DFT results

Q: What does r²SCAN give for Ta2W3VC6 [Cm, No. 8] ((010) biaxial strain, ε = -1%)?
A: The volume is 10.5 Å³/atom.

Q: What does r²SCAN give for ζ′-Au5Sn?
A: The density of electronic states g(E) within roughly 0.2 eV on either side of the Fermi level is 0.256 states/eV per atom.

Q: What does GGA-PBEsol give for Ca3Pb [Pm-3m, No. 221] ((110) biaxial strain, ε = -2%) (remark: doubtful: the average over energy may be far from the value at the Fermi level itself, and can even change the other way)?
A: The density of electronic states g(E) within roughly 0.2 eV on either side of the Fermi level is 0.550 states/eV per atom and the Fermi-surface average of vF is 1.925 10⁵ m/s.

Q: What does rigid-ion Morse (force field) give for Sn2GeSiO8 [Cmm2, No. 35] (remark: without LO-TO splitting)?
A: The highest Γ-point phonon frequency is 943 cm^-1.